DFT results

formula  symmetry  theory  volume [Å³ per atom]
Ca2CdO2I2  C2/m  SevenNet-0 (machine-learned potential)  24.9